HfSiO4 (I41/amd) | HSE06 | magnetization M 0.00 μ_B/atom
HfTaPb5Te (Pmmn) | r2SCAN+rVV10 | magnetization M 0.00 μ_B/atom
K3AlF6 (Fm-3m) | r2SCAN | calculated direct gap E_g^dir 7.42 eV
BaAg5 (P6/mmm) | r2SCAN | ratio of the second-largest to the largest principal plasma energy 0.56
α-GeTe (R3m) | Boltzmann equation in r2SCAN+rVV10 | direction-averaged lattice thermal conductivity κ_L at 300 K from dispersion-corrected r2SCAN 4.00 W/(m K) | lattice contribution to the thermal conductivity along the least conducting axis at 300 K, calculated by solving the BTE with the r²SCAN functional 2.77 W/(m K) | wave-like tunneling fraction of the lattice thermal conductivity at 300 K from the Boltzmann transport equation with r2SCAN 2 % | average phonon broadening relative to mode frequency at 300 K from the BTE with the r2SCAN functional 1.5 % | lattice thermal conductivity anisotropy ratio κ_max/κ_min at 300 K (BTE, r2SCAN) 1.66 [measured: thermal conductivity 4.4 W/(m K)]
KBaSb (F-43m) | r2SCAN, of the electrons alone | optical refractive index 2.351 | birefringence magnitude 0.000
Nb4Mo11 (I4/m) | r2SCAN | mass per unit volume 9.74 g/cm^3 | decomposition energy ΔE_d (compound minus competing phases) 0 meV per atom | atomization energy per atom 5.92 eV atom⁻¹ | DOS at the Fermi level 0.52 per eV per atom
rhombohedral CsGeCl3, temperature: 300, carriers: holes, doping: 18 | strained cells' stresses (r2SCAN+rVV10) | P-wave modulus M as provided to AMSET 27 GPa
Cs2YAcS4 (R-3m) | PBEsol, harmonic | PBEsol frequency of the lowest zone-center optical mode (imaginary given as negative) 37 1/cm | highest Γ-point phonon frequency without LO-TO splitting (PBEsol) 271 1/cm | lowest phonon frequency at cell-doubling q-points (PBEsol, negative if imaginary) 20 1/cm | PBEsol minimum phonon frequency ω_min (negative if imaginary, otherwise set to 0) 0 1/cm | highest phonon frequency calculated with PBEsol 273 1/cm | average phonon wavenumber in GGA-PBEsol 139 1/cm
La2TeI (R-3m) | r2SCAN+rVV10 | atomic volume 33.7 Å3/atom
PbGe2Br3Cl3 (P1) | r2SCAN+rVV10 | static ε_r 18.4
Cs2Li(OH)3 (P-62m) | r2SCAN | formation energy from the elements -1.37 eV atom⁻¹